Simulation summary

| formula | space group | theory | remark | result |
|---|---|---|---|---|
| ZrRuMnAl | F-43m | DFT-PBEsol | without LO-TO splitting | top zone-centre optical mode 299 cm^-1 |
| CaLa2IrO6 | R-3 | DFT (LDA) | doubtful: it includes the strain energy of another functional's geometry | ΔHf -2.92 eV atom⁻¹ |